Computed values

layered hexagonal (held flat) Al0.67Sc0.33N with La on 16.7% of the cation sites, clamped to the wurtzite phase's (0001) plane at +1% biaxial strain, one quasi-random Al24Sc16La8N48 cell by HSE06 on r²SCAN+rVV10 geometries (remark: not checked against measurements) => energy relative to the wurtzite film 216.5 meV per formula unit
diamond (C), B–B complex (B(C)–B(C)), ground-state structure at each charge state q by HSE06 (remark: the pair may not be bound) => lowest principal value of the elastic dipole (positive if it expands the crystal) (charge -2, Fermi level at the valence band top) 11.1 eV, middle principal value of the elastic dipole (positive if it expands the crystal) (charge -2, Fermi level at the valence band top) 11.1 eV, highest principal value of the elastic dipole (positive if it expands the crystal) (charge -2, Fermi level at the valence band top) 11.4 eV
3C-SiC (F-43m) by r2SCAN => distance from C to Si (the 4 nearest Si) 1.89 Å, stretching force constant between C and Si (the 4 nearest Si) 10.0 eV/Å²
cubic BAs (F-43m), In dopant on a B site, uncharged by PBEsol (partly with r²SCAN force constants) + T-matrix (remark: not checked against measurements; from a small supercell, whose images affect the defect strongly) => resonant phonon-scattering frequency 2.6 THz
wet-etch step in which aqueous F⁻ breaks the Si-N bond of the SiCN cluster model Si(CH3)(NH2)2-NHSiH3, explicit solvation by 3 further H2O, 1 mol dm⁻³ etchant, by an associative mechanism by PBE0-D3(BJ)/SMD//B3LYP-D4 (remark: this method missed its lab check; in ωB97M-V/SMD it lies below a neighboring minimum, so is no barrier from that side) => Gibbs energy of the third transition state relative to the separated reactants (Si-N breaks, 25 °C) 75.3 kJ/mol
dissociative electron attachment to gas-phase MgBr yielding Br⁻ and Mg by B2GP-PLYP-D3(BJ)//ωB97X-D3(BJ) (remark: not checked against measurements) => thermochemical threshold energy at 0 K -0.57 eV
H elimination from cyclo[CH2CH2CH2CH2CH]* to give cyclo[CH2CH2CH2CHCH]* + H* on the Si-terminated (011) face of RhSi in the MnP structure (b < a < c) by rev-vdW-DF2 (remark: this method missed its lab check) => activation barrier from the adsorbed reactant 1.17 eV
hydroxylated (101) surface of α-cristobalite SiO2, 4.9 OH nm⁻², all single silanols, reaction O-AlCl2* + H2O → O-AlCl(OH)* + HCl (co-reactant's ligand exchange; following O-H* + AlCl3 → O-AlCl2* + HCl; the grafted Al is bonded to one O and one OH of the surface), 1.63 nm² surface cell by RPBE//r²SCAN+rVV10 (remark: not checked against measurements) => adsorption energy before reaction (negative if bound) -0.59 eV, reaction energy (from the separated reactants to the separated products) 0.22 eV, reaction energy (from the separated reactants to the separated products, at the best site found) 0.10 eV, reaction energy (from the separated reactants to the adsorbed products, before desorption) 0.06 eV, desorption energy of the gaseous product 0.16 eV